DFT results

| Formula | Symmetry | System | Functional | Result |
|---|---|---|---|---|
| indium gallium zinc oxide | P2/m, #10 | rhodium dopant on a gallium site (Rh_{Ga}), Ga and Zn ordered in rows, charge 0, spin 1, about Cs symmetry, nucleus: In with 6 O at 2.16 to 2.24 Å, 3.67 Å from the atom with the most spin | HSE06 hybrid DFT | NQCC of ¹¹⁵In 196 MHz; EFG asymmetry parameter η 0.48; ∫(ρ↑ − ρ↓) dV over the atom's Voronoi cell 0.000 electrons |
| bixbyite In2O3 | Ia-3 | Br on O's site, charge +2, spin 1/2, about C1 symmetry, nucleus: In with 6 O at 2.08 to 2.30 Å, 2.3 Å from the atom with the most spin | DD-PBE0 on HSE06 geometries | NQCC of ¹¹⁵In 153 MHz; ∫(ρ↑ − ρ↓) dV over the atom's Voronoi cell 0.000 electrons |